Calculated properties

RPBE predicts that cubic TaN in Fm-3m ((110)[1-10] shear loading, all other σij = 0) (remark: the same calculation in r2SCAN missed its lab check; in r2SCAN the structure is unstable, or nearly so, even before it's strained; earlier instabilities weren't tested) has a theoretical strength in shear τth (first local maximum of the Cauchy stress) of 18.7 GPa.